{"compound": "monoclinic Ba2 Ga1 Se4", "space_group": "P21/m, No. 11", "method": "r2SCAN+rVV10", "mean Bader basin volume (Ba) [Å³]": 26.9, "mean Bader basin volume (Ga) [Å³]": 14.0, "mean Bader basin volume (Se) [Å³]": 35.1}
{"compound": "Ba2P", "space_group": "Pnnm", "method": "r2SCAN+rVV10", "mean Bader basin volume (Ba) [Å³]": 44.5, "mean Bader basin volume (P) [Å³]": 48.0}
{"compound": "Cs2UCl4F2", "space_group": "P-1", "method": "r2SCAN+U", "mean Bader basin volume (Cs) [Å³]": 38.4, "mean Bader basin volume (U) [Å³]": 18.6, "mean Bader basin volume (Cl) [Å³]": 34.9, "mean Bader basin volume (F) [Å³]": 19.0}
{"compound": "tetragonal Ge1 Sc5 Te4", "space_group": "I4/m, No. 87", "method": "DFT (r2SCAN)", "mean Bader basin volume (Sc) [Å³]": 12.4, "mean Bader basin volume (Ge) [Å³]": 33.5, "mean Bader basin volume (Te) [Å³]": 37.9}
{"compound": "C12H8Cl2O9Pb2S2", "space_group": "P-1", "method": "r2SCAN+rVV10", "mean Bader basin volume (Pb) [Å³]": 22.6, "mean Bader basin volume (H) [Å³]": 5.2, "mean Bader basin volume (C) [Å³]": 10.3, "mean Bader basin volume (O) [Å³]": 15.3, "mean Bader basin volume (S) [Å³]": 5.1, "mean Bader basin volume (Cl) [Å³]": 31.1}
{"compound": "trigonal C1 Ga1 Mn1 Ti1", "space_group": "P-3m1, No. 164", "method": "DFT (r2SCAN)", "mean Bader basin volume (Ti) [Å³]": 9.4, "mean Bader basin volume (Mn) [Å³]": 10.3, "mean Bader basin volume (Ga) [Å³]": 19.2, "mean Bader basin volume (C) [Å³]": 11.3}
{"compound": "Zr2Se2S", "space_group": "C2/m", "method": "DFT (r2SCAN)", "mean Bader basin volume (Zr) [Å³]": 13.9, "mean Bader basin volume (Se) [Å³]": 28.8, "mean Bader basin volume (S) [Å³]": 26.0}
{"compound": "monoclinic Cs3 Na1 O8 Tc2", "space_group": "C2/m, No. 12", "method": "DFT (r2SCAN)", "mean Bader basin volume (Cs) [Å³]": 34.1, "mean Bader basin volume (Na) [Å³]": 9.3, "mean Bader basin volume (Tc) [Å³]": 12.1, "mean Bader basin volume (O) [Å³]": 18.4}